La3ZnIn2 (P-3m1, #164)
functional: r²SCAN
Bader volume averaged over La sites: 26.4 Å³
Bader volume averaged over Zn sites: 28.3 Å³
Bader volume averaged over In sites: 35.9 Å³

ScRuB4 (Pbam, #55)
functional: r²SCAN
Bader volume averaged over Sc sites: 9.5 Å³
Bader volume averaged over Ru sites: 13.8 Å³
Bader volume averaged over B sites: 8.3 Å³

La2Ni3PdSi4 (P-4m2, #115)
functional: r²SCAN
Bader volume averaged over La sites: 19.8 Å³
Bader volume averaged over Ni sites: 14.8 Å³
Bader volume averaged over Pd sites: 19.0 Å³
Bader volume averaged over Si sites: 15.8 Å³

Sr2PtZn3Ge4 (P-4m2)
functional: r²SCAN
Bader volume averaged over Sr sites: 18.6 Å³
Bader volume averaged over Pt sites: 24.9 Å³
Bader volume averaged over Zn sites: 16.5 Å³
Bader volume averaged over Ge sites: 22.3 Å³